Calculated properties

| Compound | System | Functional | Remark | NQCC C_Q for ²H [MHz] | Quadrupole asymmetry parameter η |
|---|---|---|---|---|---|
| InGaZnO₄ in the amorphous state | H atom (neighbours In at 1.87 Å (which has 5 O), Ga at 1.87 Å (4 O); nearest O at 2.49 and 2.68 Å) at interstitial H (charge -1; as H on metal; nearest metals Ga at 1.9 Å, In at 1.9 Å, Ga at 3.2 Å, Ga at 3.2 Å and Ga at 3.4 Å) | HSE06 on r2SCAN geometries | such values missed their lab check, which had only other elements; a learned potential made the glass; usually not the lowest form at this charge; includes a lasting rearrangement of the glass | 0.054 | 0.23 |